ωB97M(2)//PBE0-D3(BJ) predicts that gaseous NiCl2(SMe2) has an energy of the broken-symmetry singlet relative to the triplet of 17.1 kJ/mol.

ωB97M-V//PBE0-D3(BJ) predicts that gaseous PtCl4 has an energy of the broken-symmetry singlet relative to the triplet of 10.9 kJ/mol.

PBE0-D3(BJ) gives gaseous Bi(OH) an energy of the broken-symmetry singlet relative to the triplet of 27.5 kJ/mol.

r2SCAN-D4//PBE0-D3(BJ) predicts that gaseous MoOI2 has an energy of the broken-symmetry singlet relative to the triplet of 16.5 kJ/mol.

ωB97M(2)//PBE0-D3(BJ) gives gaseous NbI3 an energy of the broken-symmetry singlet relative to the triplet of 25.6 kJ/mol.

r2SCAN-D4//PBE0-D3(BJ) predicts that gaseous MoCl4(PMe3)2 has an energy of the broken-symmetry singlet relative to the triplet of 45.9 kJ/mol.

PBE0-D3(BJ) predicts that gaseous MoBr4 has an energy of the broken-symmetry singlet relative to the triplet of 33.8 kJ/mol.

ωB97M(2)//PBE0-D3(BJ) predicts that gaseous NiCl2(OH2) has an energy of the broken-symmetry singlet relative to the triplet of 48.0 kJ/mol.

r2SCAN-D4//PBE0-D3(BJ) gives gaseous [WCl5]2 (remark: a ground state's spin is unsure) an energy of the broken-symmetry singlet relative to the triplet of 1.3 kJ/mol.

ωB97M(2)//PBE0-D3(BJ) predicts that gaseous NiHCl (remark: the program warned about an electronic state) has an energy of the broken-symmetry singlet relative to the triplet of 26.2 kJ/mol.

ωB97M(2)//PBE0-D3(BJ) gives gaseous RhI (remark: spin-orbit coupling is treated only roughly) an energy of the broken-symmetry singlet relative to the triplet of 30.9 kJ/mol.

PBE0-D3(BJ) gives gaseous VBr3 an energy of the broken-symmetry singlet relative to the triplet of 39.0 kJ/mol.

ωB97M-V//PBE0-D3(BJ) predicts that gaseous [Mo(OH)5]2 (remark: a ground state's spin is unsure) has an energy of the broken-symmetry singlet relative to the triplet of 0.1 kJ/mol.

PBE0-D3(BJ) predicts that gaseous TaI3 has an energy of the broken-symmetry singlet relative to the triplet of 19.5 kJ/mol.

PBE0-D3(BJ) gives gaseous ReF5 an energy of the broken-symmetry singlet relative to the triplet of 35.7 kJ/mol.

ωB97M-V//PBE0-D3(BJ) gives gaseous ReBr5 an energy of the broken-symmetry singlet relative to the triplet of 30.5 kJ/mol.

ωB97M(2)//PBE0-D3(BJ) gives gaseous IrCl (remark: spin-orbit coupling is treated only roughly) an energy of the broken-symmetry singlet relative to the triplet of 32.3 kJ/mol.

r2SCAN-D4//PBE0-D3(BJ) gives gaseous [V(SMe)4]2 (remark: a ground state's spin is unsure) an energy of the broken-symmetry singlet relative to the triplet of 1.4 kJ/mol.

ωB97M(2)//PBE0-D3(BJ) gives gaseous RhF (remark: spin-orbit coupling is treated only roughly; the program warned about an electronic state) an energy of the broken-symmetry singlet relative to the triplet of 18.4 kJ/mol.

PBE0-D3(BJ) gives gaseous PtF6 (remark: spin-orbit coupling is treated only roughly) an energy of the broken-symmetry singlet relative to the triplet of 16.8 kJ/mol.

ωB97M(2)//PBE0-D3(BJ) predicts that gaseous NiCl2(NHMe2) has an energy of the broken-symmetry singlet relative to the triplet of 20.4 kJ/mol.